Simulation summary

When Pd migration by the vacancy mechanism in TiSi2 (Cmcm) (on Ti's site, paired with a vacancy of Ti, axes a < c < b) is calculated with DFT (r2SCAN) (remark: not checked against measurements; activation energies built on it missed their lab check), the E_m along [001] is 4.18 eV, the upper-bound migration barrier for diffusion in the (010) plane is 4.79 eV, the upper bound on the migration barrier for three-dimensional diffusion is 6.01 eV and the E_saddle,max (solute hops) − E_min (solute–vacancy pair) is 4.18 eV.